Calculated properties

When hexamethyldisilazane adsorbed on amorphous SiO2 with 4.1 OH per nm² (1.45 nm² cell) is calculated with transition-state theory on r²SCAN+rVV10 (remark: not checked against measurements; one patch of a glass that a learned potential made; the reference surface relaxed to a lower form; the slab has a lower form), the molecular desorption activation energy from the local Arrhenius slope at 250 °C is 1.03 eV, the log10 of the pre-exponential factor for molecular desorption in s⁻¹ at 250 °C is 18.8, the log10[k<sub>des</sub>,mol (s⁻¹)] at 150 °C is 6.6, the log10[k<sub>des</sub>,mol (s⁻¹)] at 250 °C is 8.9, the log10[k<sub>des</sub>,mol (s⁻¹)] at 350 °C is 10.5 and the log10[k<sub>des</sub>,mol (s⁻¹)] at 450 °C is 11.6.

When Mo(C6H6)2 adsorbed on clean (001) surface of C54-TiSi<sub>2</sub> (simulation cell cross-section 1.57 nm²) is calculated with transition-state theory on rev-vdW-DF2//r²SCAN+rVV10 (remark: not checked against measurements; a lower, reacted state exists; a structure isn't fully relaxed; the slab has a lower form), the molecular desorption activation energy from the local Arrhenius slope at 250 °C is 0.77 eV, the log10[k<sub>des</sub>,mol (s⁻¹)] at 150 °C is 6.9, the log10[k<sub>des</sub>,mol (s⁻¹)] at 250 °C is 8.7, the log10[k<sub>des</sub>,mol (s⁻¹)] at 350 °C is 9.8 and the log10[k<sub>des</sub>,mol (s⁻¹)] at 450 °C is 10.7.

When HfCl4 adsorbed on a full inhibitor layer of bis(dimethylamino)dimethylsilane (bound by SiMe2(NMe2)2 + H* → SiC4H12N* + C2H7N; 2.0 per nm²) on β-Si3N4(0001) with 6.0 OH and 6.0 NH per nm² (1.50 nm² cell) is calculated with transition-state theory on ωB97M-V//r²SCAN+rVV10 (remark: not checked against measurements; the slab has a lower form; with estimated vibrations), the molecular desorption activation energy from the local Arrhenius slope at 250 °C is 0.95 eV, the log10[k<sub>des</sub>,mol (s⁻¹)] at 150 °C is 6.8, the log10[k<sub>des</sub>,mol (s⁻¹)] at 250 °C is 8.9 and the log10[k<sub>des</sub>,mol (s⁻¹)] at 350 °C is 10.4.

When dichlorobis(cyclopentadienyl)hafnium adsorbed on a full inhibitor layer of bis(dimethylamino)dimethylsilane (bound by SiMe2(NMe2)2 → SiC4H12N* + C2H6N*; 1.3 per nm²), less one molecule per cell, on clean tungsten (110) surface (simulation cell cross-section 1.48 nm²) is calculated with transition-state theory on optB88-vdW//r²SCAN+rVV10 (remark: not checked against measurements; with estimated vibrations), the molecular desorption activation energy from the local Arrhenius slope at 250 °C is 1.64 eV, the log10[k<sub>des</sub>,mol (s⁻¹)] at 150 °C is -0.8, the log10[k<sub>des</sub>,mol (s⁻¹)] at 250 °C is 2.9 and the log10[k<sub>des</sub>,mol (s⁻¹)] at 350 °C is 5.5.